Calculated properties

compound & space group & case & theory & remark & result \\
\hline
zinc-blende SiGe & F-43m & interstitial Cu, an ordered alloy, charge 0, spin 1/2, about Td symmetry, nucleus: Si with 4 Ge at 2.40 Å, 4.61 Å from the atom with the most spin, mean of 12 alike & HSE06 & probably depends on the cell's size; the isotropic part lacks core polarization & ²⁹Si A-tensor principal component of least magnitude -1.82 MHz; median-magnitude eigenvalue of A(²⁹Si) -1.92 MHz; largest-magnitude principal value of the ²⁹Si hyperfine tensor -5.04 MHz \\
α-cristobalite SiO2(101) with 4.9 Si-H per nm² & - & etch step (*O)3SiH + HF(g) → (*O)2SiHF + *OH (HF breaking the Si-O back bond), 1.63 nm² cell & RPBE//r2SCAN+rVV10 & not checked against measurements & energy of adsorption before reaction (negative = favourable) -0.04 eV; E_rxn (product minus isolated reactants) 0.51 eV; reaction energy from separated reactants to product at the most favorable site found -0.07 eV \\